ScGaAl2N4 (space group Pm) by mBEEF → heat of formation -1.36 eV/atom
GaOCl (space group Pmmn) by HSE06+D3(BJ) → largest normal-mode wavenumber at the simulation cell's Brillouin-zone center 758.3 cm-1
ordered In₁.₅Al₀.₅Se₃ (space group R3), (0001) biaxial strain, ε = +1.5% by SevenNet-0 (machine-learned potential) → lowest optical phonon frequency at Γ (imaginary shown as negative) 24.72 cm-1
SnGe2Si5 (space group P3m1) by GFN1-xTB (tight binding) → lowest optical phonon frequency at Γ (imaginary shown as negative) 36.27 cm-1
Ba2In2O5 (space group Ima2), +2% biaxial strain in the (001) plane, other dimensions held by PBEsol (remark: without LO-TO splitting) → highest-frequency Γ mode without LO–TO splitting 591 cm-1
Cd4S2SeTe (space group R3m), +1.5% uniaxial strain along [1-100] by Stillinger-Weber (force field) → lowest optical phonon frequency at Γ (imaginary shown as negative) 47.06 cm-1
ordered W₀.₅Mo₀.₅S₂ (space group P6̄m2) by rev-vdW-DF2 → atomic volume 18.0 Å³/atom
In₆P₃AsSb₂ (space group P3m1) by PET-OMat-S (machine-learned potential) (remark: without LO-TO splitting) → highest-frequency Γ mode without LO–TO splitting 295 cm-1
MgYScPt₂ (space group I4̄m2), (001) biaxial strain, ε = +1% by r²SCAN → atomic volume 21.0 Å³/atom
Cd₄Hg₂S₃TeSe₂ (space group Cm), (001) biaxial strain, ε = -2.4% by Stillinger-Weber (force field) → atomic volume 26.4 Å³/atom
Sb₃GaS₃Se₃ (space group R3), fixed In₃GaS₃Se₃ cell by HSE12s → calculated minimum direct energy gap 1.626 eV
Co₂SnGe₂ (space group P3̄m1) by PBEsol → mean density of states in a window of roughly ±0.2 eV centred on EF 0.567 states/eV per atom, G_Hill 43.03 GPa, isotropic Young's modulus in the Voigt–Reuss–Hill (VRH) scheme 116.9 GPa, elastic stiffness constant C11 173.8 GPa, elastic stiffness constant C12 108.8 GPa, elastic stiffness constant C13 95.29 GPa